First-principles data

theta-aluminum(III) oxide, Si_Al–Hf_Al pair, charge -1, spin 1/2, on the Al site with 4 O at a mean 1.77 Å and the Al site with 6 O at a mean 1.93 Å, about Cs symmetry, nucleus: O with 3 Al at 1.78 to 1.82 Å, 3.31 Å from the atom with the most spin; DD-PBE0 on HSE06 geometries; isotropic ¹⁷O hyperfine constant A_iso: -107 MHz; ¹⁷O dipolar hyperfine coupling T (A∥ = a_iso + 2T): -10.7 MHz; eQV_zz/h at the ¹⁷O nucleus: 3.46 MHz; Voronoi spin population of the atom: 0.083 electrons
monoclinic zirconium(IV) oxide, N_O–Ga_Zr pair, charge +3, spin 1/2, on the O site with 3 Zr at a mean 2.09 Å, about C1 symmetry, nucleus: O with 1 N at 1.35 Å and 2 Zr at 2.19 to 2.31 Å, 1.35 Å from the atom with the most spin; r²SCAN on HSE06 geometries (remark: in a test radical the isotropic part was over 25% off the all-electron value); isotropic ¹⁷O hyperfine constant A_iso: -18.9 MHz; ¹⁷O dipolar hyperfine coupling T (A∥ = a_iso + 2T): -22.5 MHz